{"formula": "Ti2Zr4B3C", "sg": "No. 5", "xc": "PET-OMAD-S (machine-learned potential)", "modulus of rigidity (Hill average) [GPa]": 64.40, "VRH-averaged elastic modulus E [GPa]": 164.6, "Poisson's ratio (Hill)": 0.278, "polycrystalline longitudinal sound velocity [km s⁻¹]": 6.144, "polycrystalline transverse sound velocity [km s⁻¹]": 3.408, "Debye characteristic temperature from elastic data [K]": 457.0}
{"formula": "In2GaAsBi2", "sg": "I-4m2", "xc": "r²SCAN", "remark": "without LO-TO splitting", "highest optical phonon frequency at Γ [1/cm]": 196}